{"compound": "Ba3SrRu4O12", "space_group": "No. 6", "system": "Na atom occupying a Ba lattice site (site 2 of 3), 1-in-6 replacement", "method": "GGA-PBEsol", "remark": "doubtful", "total magnetization of the cell [Bohr magnetons]": 13.11}
{"compound": "TlSe-type In0.5Ga0.5Te", "space_group": "No. 140", "system": "Cd atom occupying a Ga lattice site, 1-in-8 replacement", "method": "HSE", "calculated energy of the lowest unoccupied state relative to the highest occupied state [eV]": 0.000}
{"compound": "In5GaAs2Sb4", "space_group": "C2", "system": "(100) surface, 20.1 Å film", "method": "PET-MAD-S 1.6+D3(BJ) (machine-learned potential)", "surface energy [J/m2]": 0.6}
{"compound": "WMo2Al8", "space_group": "No. 12", "system": "(100) slab, 9.0 Å thick film", "method": "PBEsol+DMFT", "calculated bandgap energy [eV]": 0.0}
{"compound": "Cs2Au2SnS4", "space_group": "No. 15", "system": "Ga atom occupying a Sn lattice site, 1-in-4 replacement", "method": "HSE", "calculated largest E_g near the Fermi energy [eV]": 1.531, "calculated energy of the lowest unoccupied state relative to the highest occupied state [eV]": 1.390, "total magnetization of the cell [Bohr magnetons]": 1, "maximum local spin moment [Bohr magnetons]": 0.327}
{"compound": "Sr2CaAg6", "space_group": "No. 191", "method": "PET-OMAD-S (machine-learned potential)", "remark": "without LO-TO splitting", "top zone-centre optical mode [cm-1]": 166}
{"compound": "IrPd3Al4", "space_group": "No. 146", "system": "Ga atom occupying an Al lattice site (next to 6 Al, 2 Ir and 5 Pd), 1-in-16 replacement", "method": "DFT-LDA", "density of states N(E) averaged over approximately E_F ± 0.4 eV [states/eV per atom]": 0.382}
{"compound": "Ta2CoSi2", "space_group": "C2/m", "system": "(100) surface, 4.2 Å film", "method": "HSE", "density of states N(E) averaged over approximately E_F ± 0.2 eV [states/eV per atom]": 0.593}
{"compound": "IrCuAl6", "space_group": "P4/mmm", "system": "neutral Ir vacancy, 32-atom cell", "method": "HSE", "density of states N(E) averaged over approximately E_F ± 0.4 eV [states/eV per atom]": 0.297}
{"compound": "ordered CoAl1.5Ga0.5", "space_group": "No. 224", "method": "r²SCAN", "enthalpy of formation [eV/atom]": -0.2}
{"compound": "CsCl-type RhIn", "space_group": "Pm-3m", "system": "Fe substituting for In, 1 in 16", "method": "r²SCAN", "density of states N(E) averaged over approximately E_F ± 0.4 eV [states/eV per atom]": 0.489, "spin polarization near the Fermi level [%]": -6.47, "total magnetization of the cell [Bohr magnetons]": 4.548, "maximum local spin moment [Bohr magnetons]": 3.501}
{"compound": "HfV2O6", "space_group": "No. 12", "system": "(110) slab, 12.9 Å thick film", "method": "MACE-MPA-0 (machine-learned potential)", "surface energy [J/m2]": 0.7}
{"compound": "WMo3S2Te6", "space_group": "Cm", "system": "neutral Te vacancy (site 3 of 6), 24-atom cell, from the pure elements", "method": "SCAN+rVV10", "remark": "doubtful: it includes the strain energy of another functional's geometry", "formation energy E_f [eV]": 3.0}
{"compound": "In2ZrI6", "space_group": "No. 148", "system": "isolated sheet, N = 3 layers", "method": "DFT-LDA", "VBM depth below vacuum [eV]": 5.6}
{"compound": "Mo3Ru2Ni", "space_group": "No. 187", "system": "(11-20) slab, 6.8 Å thick film", "method": "HSE", "remark": "doubtful: it includes the strain energy of another functional's geometry", "surface energy [J/m2]": 2.7}
{"compound": "Mg3Ag7Ga2", "space_group": "No. 139", "system": "neutral Ga-site vacancy, 24-atom cell, chemical potentials of the pure elements", "method": "r²SCAN", "formation energy E_f [eV]": 1.0}
{"compound": "inverse spinel cobalt orthotitanate", "space_group": "No. 74", "system": "Zr atom occupying a Ti lattice site, 1-in-4 replacement", "method": "r2SCAN+rVV10", "remark": "not the ground state", "substitutional energy [eV]": -0.4}
{"compound": "Cu2ZnSiTe2Se2", "space_group": "No. 1", "method": "rMS-RPBEl", "remark": "doubtful: it includes the strain energy of another functional's geometry", "energy relative to the composition-weighted average of Cu2ZnSiTe4 and Cu2ZnSiSe4 in their P1 forms [meV atom⁻¹]": 13.01}
{"compound": "IrB3", "space_group": "No. 194", "system": "Al atom occupying a B lattice site (6-fold site), 1-in-54 replacement", "method": "PET-OMAD-S (machine-learned potential)", "substitutional energy [eV]": 2.3}
{"compound": "cubic magnesium germanide", "system": "Co atom occupying a Mg lattice site, 1-in-32 replacement", "method": "r²SCAN", "a-axis length [angstrom]": 6.346, "avg. dopant–NN distance (4 neighbors) [angstrom]": 2.665, "volume change per atom [%]": -0.977}
{"compound": "Pb2CdS2Se", "space_group": "No. 1", "system": "Te atom occupying a Se lattice site, 1-in-5 replacement", "method": "r²SCAN", "a-axis length [angstrom]": 4.276, "unit-cell parameter b [angstrom]": 4.463, "c [angstrom]": 9.128, "avg. dopant–NN distance (6 neighbors) [angstrom]": 3.168, "volume change per atom [%]": 2.035}
{"compound": "Ag2Ga2S3O", "space_group": "No. 5", "method": "HSE", "enthalpy of formation [eV/atom]": -0.8}
{"compound": "RbCaBrI2", "space_group": "No. 11", "system": "(010) slab, 9.2 Å thick film", "method": "PBEsol+D3(BJ)", "remark": "doubtful: it includes the strain energy of another functional's geometry", "surface energy [J/m2]": 0.3}
{"compound": "In7GaTe4Se4", "space_group": "Pm", "method": "HSE03", "calculated largest E_g near the Fermi energy [eV]": 0.639, "calculated energy of the lowest unoccupied state relative to the highest occupied state [eV]": 0.639}
{"compound": "ordered Ge0.125Si0.875", "space_group": "No. 12", "system": "neutral Si-site vacancy (site 1 of 7), supercell of 48 atoms", "method": "GGA-PBEsol", "calculated energy of the lowest unoccupied state relative to the highest occupied state [eV]": 0.000}
{"compound": "ordered Hf0.5Zr0.5Au", "space_group": "No. 99", "system": "neutral Au-site vacancy (next to 8 Au, 2 Hf and 4 Zr), 32-atom cell, chemical potentials of the pure elements", "method": "GGA-PBEsol", "formation energy E_f [eV]": 2.1}
{"compound": "BaCuSbTe3", "space_group": "No. 11", "method": "GGA-PBEsol", "remark": "doubtful", "direction-averaged hole mass m_h (harmonic mean) [m_e]": 0.857}
{"compound": "Y3PTe2", "system": "(10-10) film, about 11 Å thick (on the ordered crystal's own axes)", "method": "HSE", "calculated bandgap energy [eV]": 0.0}
{"compound": "MgAg2SiTe4", "space_group": "No. 121", "system": "(100) slab, 12.6 Å thick film", "method": "GGA-PBEsol", "surface energy [J/m2]": 0.4}
{"compound": "Sr4CaB3PN5", "space_group": "No. 6", "system": "two widely spaced dopants", "method": "r²SCAN", "remark": "doubtful: the cells may differ in a second way, such as a distortion that only some of them made, so their differences needn't come from the stated change", "pair interaction energy (negative = attractive) [eV]": -1.433}
{"compound": "TaNbCo2Cu2", "space_group": "No. 8", "system": "neutral Co-on-Nb antisite (next to 3 Co, 9 Cu, 1 Nb and 3 Ta), supercell of 36 atoms", "method": "r²SCAN", "density of states N(E) averaged over approximately E_F ± 0.4 eV [states/eV per atom]": 1.036}
{"compound": "MgSc6Cu5", "space_group": "No. 65", "method": "r²SCAN", "a-axis length [angstrom]": 4.641, "unit-cell parameter b [angstrom]": 13.97, "c [angstrom]": 6.593, "density [g cm⁻³]": 4.751, "mean nearest-neighbour (NN) spacing [angstrom]": 2.779, "shortest interatomic distance d_min [angstrom]": 2.764}